First-principles data

Compound  System  Method  Remark  Shift in Al 2p3/2 binding energy from that of Al bonded to 2 C and Cl in gas-phase dimethylaluminum chloride (DMAC) [eV]
hydroxylated α-Al2O3(0001), with 15.3 bridging OH per nm²  Al atom (in CH3AlClO3; bonded to O and Cl, and to 3 O of the surface) of the adsorbed product of the step O-AlMeCl* + O3 → O-AlCl(OOOMe)* (earlier: AlMe2Cl monomer binds at O-H and loses Me as CH4), coverage 0.73 per nm²  PBEsol ΔSCF on r2SCAN+rVV10 geometries  not checked against measurements; the product may have lower forms  -2.17